Computed values

With r²SCAN, we obtain for rhombohedral Li5Zn2N3 (R3m, rhombohedral) a computed energy band gap of 1.20 eV.
With HSE, we obtain for orthorhombic Mg5Ga2O8 (Immm, orthorhombic) a computed energy band gap of 4.89 eV.